Formula; System; Functional; Remark; Ec,int from the path's maximum slope, forward direction [MV/cm]; Intrinsic coercive field for backward switching, from the steepest slope of the energy path [MV/cm]
ZrO2 (polar orthorhombic, No. 29) doped with In and Nb on 3.12% and 3.12% of the cation sites respectively; σ = 0, one Zr30InNbO64 SQS supercell, coherent polarization reversal with polar/spacer layer exchange; DFT-PBEsol; "the same calculation in r2SCAN+rVV10 missed its lab check; another path to the same state is lower; real films switch at far lower fields"; 14.6; 14.3
ZrO2:Ti (Pca2₁, Ti on 6.25% of cation sites); uniform cation-plane-crossing switching path through Pbcm (oxygen crosses), (001) film, ε_biax = +1%, one quasirandom Zr30Ti2O64 cell; DFT (LDA); "the same calculation in r2SCAN+rVV10 missed its lab check; real films switch at far lower fields"; 13.5; 13.5